Simulation summary

Calculations on AsP$_3$Rh$_6$Sc in P$\bar{6}$ with DFT (LDA) yield a N(E) within ~0.4 eV of E$_F$ of 0.480 states/eV per atom.
Calculations on Hf$_2$NbO$_8$Zr in Amm2 (under biaxial strain of +1% in the (010) plane) with DFT-PBEsol (remark: doubtful: the average over energy may be far from the value at the Fermi level itself, and can even change the other way) yield a N(E) within ~0.4 eV of E$_F$ of 0.302 states/eV per atom.